Simulation summary

MgTaRu2 (Fm-3m)
functional: r2SCAN+rVV10
ΔE_f: -0.38 eV/atom

CsGaP (Immm)
functional: r²SCAN
ΔE_f: -0.49 eV/atom

cubic Nb6CdSi (F4_132, #210)
functional: r²SCAN
ΔE_f: -0.15 eV/atom

TiB2O5 (R3m)
functional: r2SCAN+U
ΔE_f: -2.72 eV/atom

rhombohedral (NO)(AsF6) (nitrosonium hexafluoroarsenate) (R3, #146)
functional: r2SCAN+rVV10
ΔE_f: -1.80 eV/atom

orthorhombic Ni2FeS3 (Pnma, #62)
functional: r²SCAN
ΔE_f: -0.47 eV/atom

triclinic Be2(NH3)B2N2F4 (P1, #1)
functional: r2SCAN+rVV10
ΔE_f: -2.02 eV/atom

BaS2O6 (Pa-3)
functional: HSE
ΔE_f: -1.82 eV/atom

monoclinic Fe5O8 (Cc, #9)
functional: r2SCAN+U
ΔE_f: -1.55 eV/atom

orthorhombic CsAgCuVTe4 (Ama2, #40)
functional: r2SCAN+rVV10
ΔE_f: -0.51 eV/atom

trigonal RbK2Na6Bi3 (P-3m1, #164)
functional: r2SCAN+rVV10
ΔE_f: -0.52 eV/atom

orthorhombic NaZnAlS3 (Pmn2_1, #31)
functional: r²SCAN
ΔE_f: -1.23 eV/atom